First-principles data

| formula | case | method | remark | decadic logarithm of the rate coefficient in s⁻¹ for reaction out of the adsorbed state at 250 °C |
|---|---|---|---|---|
| bare Ru(10-10) surface | reaction MoOCl4 → MoCl4* + O*, 0.92 nm² cell, gas at 10 Pa | transition-state theory on optB88-vdW//r2SCAN+rVV10 | r2SCAN+rVV10 missed its lab check on sticking probabilities; a bond of the adsorbed molecule is much longer than in the gas; a higher saddle may lie on the way; its electronic state is in doubt; r2SCAN+rVV10's magnetism here may be an artefact; with estimated vibrations | 7.2 |
| bare Cu(111) surface | reaction HfCp(NMe2)3 → Hf(C5H5)(NMe2)2* + NMe2* (HfCp(NMe2)3 = (cyclopentadienyl)tris(dimethylamido)hafnium) at a full inhibitor layer of octylphosphonic acid (bound by OctPO3H2 → PC8H18O3* + ½ H2; 5.4 per nm²), less one molecule per cell,, 1.48 nm² cell, gas at 10 Pa | transition-state theory on optB88-vdW//r2SCAN+rVV10 | not checked against measurements; a surface atom is drawn up, over an unknown barrier; from a constrained structure, not a true saddle; the inhibitors move aside, over an unknown barrier; the reference layer relaxed to a lower form; with estimated vibrations | -33.5 |
| amorphous HfO2 with 6.7 OH nm⁻² after the reaction O-H* + MoOF4 → O-MoOF3* + HF | reaction MoOF3* + H2 → MoHF3(OH)*, 1.19 nm² cell, gas at 10 Pa | transition-state theory on HSE06-D3(BJ)//r2SCAN+rVV10 | not checked against measurements; one patch of a glass that a learned potential made; the precursor's own reaction is doubtful; with estimated vibrations | -6.9 |
| bare W(110) surface | reaction [C4H9S]* + Ru(tmm)(CO)3 → [C4H9S]Ru(tmm)(CO)2* + CO (Ru(tmm)(CO)3 = tricarbonyl(trimethylenemethane)ruthenium) at a full inhibitor layer of butanethiol (bound by BuSH → C4H9S* + ½ H2; 6.1 per nm²), less one molecule per cell,, 1.48 nm² cell, gas at 10 Pa | transition-state theory on rev-vdW-DF2//r2SCAN+rVV10 | not checked against measurements; from a constrained structure, not a true saddle; the reference layer relaxed to a lower form; the top may be a constrained point on the way into the layer; with estimated vibrations | -12.2 |
| amorphous SiO2 with 4.1 OH per 100 Å² of surface | reaction O-[C4H12NSi]* + Mo(NMe2)4 → O-Mo(NMe2)3* + [C4H12NSi]NMe2 (Mo(NMe2)4 = tetrakis(dimethylamido)molybdenum) at a full inhibitor layer of bis(dimethylamino)dimethylsilane (bound by SiMe2(NMe2)2 + H* → SiC4H12N* + C2H7N; 2.1 per nm²), 1.45 nm² cell, gas at 10 Pa | transition-state theory on optB88-vdW//r2SCAN+rVV10 | not checked against measurements; from a constrained structure, not a true saddle; one patch of a glass that a learned potential made; the slab has a lower form; with estimated vibrations | -18.3 |